DFT results

Formula  Symmetry  Functional  Total magnetic moment per atom [Bohr magnetons per atom]
Na4K2S3  I4/mmm, #139  r²SCAN  0.00
BiSeI  Cmc2_1, #36  r2SCAN+rVV10  0.00
Mg2AsI  R-3m, #166  r²SCAN  0.00
NH4SbS2  C2/c, #15  r2SCAN+rVV10  0.00
PbS3  P-421m  r2SCAN+rVV10  0.00
β-Zr2O9P2  -  r²SCAN  0.00
Bi2Au3Na2Cs  P-3m1, #164  r2SCAN+rVV10  0.00
Al5NaGe  I4/mmm, #139  r2SCAN+rVV10  0.00
InZnCsTe3  Amm2, #38  r²SCAN  0.00
NaAlAsO4F  C2/c, #15  r²SCAN  0.00
TaSi  Cmcm  r²SCAN  0.00
TiPdS2  P3m1, #156  r2SCAN+rVV10  0.00